DFT results

formula, space group, case, functional, remark, E_surf [J/m^2], measured
Pd2Sb2Y(100) surface, "P4/nmm, tetragonal", 4.5 Å film, PET-MAD-S 1.6 (machine-learned potential), -, 0.65, -
trigonal Te(10-11) surface, -, 8.4 Å film, r²SCAN, doubtful: it includes the strain energy of another functional's geometry, 0.44, -
Au3Cu, Pm-3m, "(111) surface, 4.6 Å film", r²SCAN, -, 0.91, -
TiNbO4, Cmmm, "(100) surface, 9.9 Å film", SevenNet-l3i5 (machine-learned potential), -, 0.80, -
BiIn(001) surface, "P4/nmm, tetragonal", 9.8 Å film, revPBE, doubtful: it includes the strain energy of another functional's geometry, 0.07, -
Ge7KNa(11-20) surface, "P3m1, trigonal", 6.3 Å film, LDA, doubtful: it includes the strain energy of another functional's geometry, 0.47, -
CuPt2Zn(110) surface, "Fm-3m, cubic", 6.4 Å film, GGA-PBEsol, -, 1.80, -
HfZr2CN2, Immm, "(001) surface, 4.9 Å film", GGA-PBE, -, 2.45, -
HgSr(110) surface, "Pm-3m, cubic", 11.4 Å film, PET-OMAD-S (machine-learned potential), -, 0.44, -
HfZrC2, P4/mmm, "(110) surface, 11.6 Å film", GGA-PBEsol, -, 1.89, -
hexagonal O3Y2(0001) surface, "P-3m1, trigonal", 11.8 Å film, PET-OMAD-S (machine-learned potential), -, 0.86, "O3Y2 (cubic, Ia-3): mean surface energy = 1.66 J/m² (surface enthalpy)"
C3Hf2Ti(10-10) surface, "P-3m1, trigonal", 8.3 Å film, r²SCAN, doubtful: it includes the strain energy of another functional's geometry, 4.18, -
Mg2O3Zn(001) surface, "I4/mmm, tetragonal", 6.3 Å film, MACE-MPA-0 (machine-learned potential), -, 0.79, -
SrSnP, P4/nmm, "(110) surface, 9.2 Å film", MACE-MPA-0 (machine-learned potential), -, 0.38, -
rutile O2V(100) surface, "P42/mnm, tetragonal", 11.3 Å film, GGA-PBE, doubtful: it includes the strain energy of another functional's geometry, 0.42, -
PdSeTe(010) surface, "C2/m, monoclinic", 5.9 Å film, PET-OMat-S (machine-learned potential), -, 0.50, -
costibite CoSbS, Pmn21, "(100) surface, 8.9 Å film", GGA-PBE, doubtful: it includes the strain energy of another functional's geometry, 1.09, -
Ti2SeS, P-6m2, "(11-20) surface, 9.8 Å film", vdW-DF-cx, doubtful: it includes the strain energy of another functional's geometry, 1.47, -
HInO2(100) surface, "Pmn21, orthorhombic", 5.0 Å film, GGA-PBE, -, 1.19, -
CoNiAl2, P4/mmm, "(110) surface, 8.0 Å film", LDA, doubtful: it includes the strain energy of another functional's geometry, 2.23, -
B1 BaTe(110) surface, -, 19.7 Å film, GGA-PBEsol, -, 0.56, -
wurtzite AlAs(10-10) surface, -, 7.0 Å film, GGA-PBE, -, 0.61, -
L10 FeNi(110) surface, -, 10.5 Å film, PET-OMat-S (machine-learned potential), -, 2.49, -
Mg3Cd, P63/mmc, "(0001) surface, 5.1 Å film", PET-OMat-S (machine-learned potential), -, 0.54, -
tetragonal CrB, I41/amd, "(110) surface, 6.1 Å film", GGA-PBEsol, doubtful, 3.32, -
FeNiRh2(11-20) surface, "P-6m2, hexagonal", 3.9 Å film, PET-OMat-S (machine-learned potential), -, 2.25, -
MoTaW(010) surface, "Fmm2, orthorhombic", 6.8 Å film, PET-OMAD-S (machine-learned potential), -, 3.06, -
zinc blende AsGa(110) surface, "F-43m, cubic", 16.3 Å film, GGA-PBE, -, 0.57, "surface energy = 0.76 J/m² ((110) face, fracture surface energy)"
Cd3MgSe2Te2(11-20) surface, "P3m1, trigonal", 9.0 Å film, GGA-PBE, -, 0.19, -
O3-NaCoO2, R-3m, "(11-20) surface, 8.7 Å film", MACE-MPA-0 (machine-learned potential), -, 0.97, -
CNbV(010) surface, "P21/m, monoclinic", 4.5 Å film, GGA-PBEsol, -, 3.27, -
N3Ti2Zr(010) surface, "Immm, orthorhombic", 8.8 Å film, r²SCAN, -, 1.50, -